DFT results

CrCoPt₂ (P4/mmm); r²SCAN; D(E_F): 0.59 per eV per atom
C₃H₉SBr (P2₁/m); r²SCAN+rVV10; shortest C–H distance: 1.09 Å; shortest C–S distance: 1.79 Å; shortest H–Br distance: 2.78 Å